DFT results

r2SCAN meta-GGA run on Hf2NbMo3 [R-3m], Zr_Hf, 1 in 8 finished: lattice constant a = 5.354 Å, lattice constant c = 13.34 Å, mean distance from the doped site to its 16 nearest neighbours = 3.198 Å, change in volume per atom = 0.266 %
r2SCAN meta-GGA run on Nb4V2CN5 [P3m1], P_N (site 4 of 5), 1 in 20 finished: lattice constant a = 2.956 Å, lattice constant c = 16.32 Å, mean distance from the doped site to its 7 nearest neighbours = 2.344 Å, change in volume per atom = 2.219 %
r2SCAN meta-GGA run on wurtzite-stannite Cu2CdSiS4, Ca_Cu, 1 in 8 finished: lattice constant a = 7.824 Å, lattice constant b = 6.507 Å, lattice constant c = 6.244 Å, mean distance from the doped site to its 4 nearest neighbours = 2.700 Å, change in volume per atom = 3.939 %
r2SCAN meta-GGA run on Sc2ZnAl2 [P4/mbm], Sn substituting for Al, 1 in 16 finished: lattice constant a = 6.596 Å, lattice constant c = 4.413 Å, mean distance from the doped site to its 9 nearest neighbours = 2.884 Å, change in volume per atom = 0.899 %
r2SCAN meta-GGA run on TaNb5C6 [R32], B substituting for C (site 3 of 3), 1 in 12 finished: lattice constant a = 6.427 Å, lattice constant c = 13.34 Å, mean distance from the doped site to its 5 nearest neighbours = 2.209 Å, change in volume per atom = 0.796 %
r2SCAN meta-GGA run on ZrGeO4 [I4_1/a], Bi_Zr, 12.5% Bi finished: lattice constant a = 4.888 Å, lattice constant c = 10.69 Å, mean distance from the doped site to its 8 nearest neighbours = 2.314 Å, change in volume per atom = 1.537 %
r2SCAN meta-GGA run on ZnCrAlS4 [Imma], Pb_Al, 1 in 4 finished: lattice constant a = 7.203 Å, lattice constant b = 7.136 Å, lattice constant c = 10.13 Å, mean distance from the doped site to its 6 nearest neighbours = 2.695 Å, change in volume per atom = 3.966 %
r2SCAN meta-GGA run on Y2ZrN3 [P-3m1] finished: lattice constant a = 3.367 Å, lattice constant c = 8.319 Å, density = 6.325 g/cm³, mean distance to the nearest neighbour = 2.358 Å, shortest distance between two atoms = 2.315 Å
r2SCAN meta-GGA run on In2GaN3 [P-4m2] finished: lattice constant a = 3.402 Å, lattice constant c = 14.60 Å
GGA-PBEsol run on V5S8 [C2/m], Ga_S (site 2 of 3), 3.12% Ga finished: lattice constant a = 11.18 Å, lattice constant b = 6.440 Å, lattice constant c = 7.860 Å, change in volume per atom = 0.103 %
r2SCAN meta-GGA run on GeSi4C4Sn [Cm], Al_Ge, 1 in 5 finished: lattice constant a = 5.579 Å, lattice constant b = 17.87 Å, lattice constant c = 3.104 Å, mean distance from the doped site to its 4 nearest neighbours = 2.547 Å, change in volume per atom = 0.154 %
r2SCAN+D3(BJ) run on Hf2ZrTiSe8 [C2/m], vanadium dopant on a Hf site, 1 in 8 finished: lattice constant a = 12.20 Å, lattice constant b = 7.396 Å, lattice constant c = 8.831 Å, mean distance from the doped site to its 6 nearest neighbours = 2.581 Å, change in volume per atom = -1.802 %